Calculated properties

formula	symmetry	theory	calculated band gap [eV]
AuCdORb2	P2_1/m	hybrid DFT (HSE06)	0.00
BaCl8MnNa2	P2/m	r2SCAN+U+rVV10	0.85